crystal	case	theory	remark	thermochemical threshold energy at 0 K [eV]
NH2⁻ formation from Y(NH2)2 by gas-phase DEA with loss of neutral Y(NH2)	-	CCSD(T)//ωB97X-D3(BJ)	not checked against measurements	2.83
gas-phase dissociative ionization e⁻ + SbH2Ph → SbHPh⁺ + H + 2 e⁻	-	CCSD(T)//ωB97X-D3(BJ)	not checked against measurements	10.13
dissociative ionization of gaseous PdCl by electron impact to give Pd + Cl⁺ + 2 e⁻	-	B2GP-PLYP-D3(BJ)//ωB97X-D3(BJ)	not checked against measurements	15.65
gas-phase dissociative ionization e⁻ + S(OH)(OEt) → S(OEt) + OH⁺ + 2 e⁻	-	B2GP-PLYP-D3(BJ)//ωB97X-D3(BJ)	not checked against measurements	15.94
gas-phase dissociative ionization e⁻ + CF3COMe → CH3C(O)CF2 + F⁺ + 2 e⁻	parent molecule: 1,1,1-trifluoroacetone	r²SCAN-D4//ωB97X-D3(BJ)	-	22.25
gas-phase dissociative ionization e⁻ + SnH3(SMe) → SnH2(SMe)⁺ + H + 2 e⁻	-	B2GP-PLYP-D3(BJ)//ωB97X-D3(BJ)	not checked against measurements	9.97
gas-phase ion-pair formation e⁻ + GeH3(NMe2) → GeH3⁻ + NMe2⁺ + e⁻	-	PBE0-D3(BJ)//ωB97X-D3(BJ)	not checked against measurements; a ground state's spin is unsure; the ion is taken intact, though it has a lower isomer	9.98
gas-phase dissociative ionization e⁻ + EtOH → C2H5 + OH⁺ + 2 e⁻	parent molecule: ethanol	CCSD(T)//ωB97X-D3(BJ)	-	16.88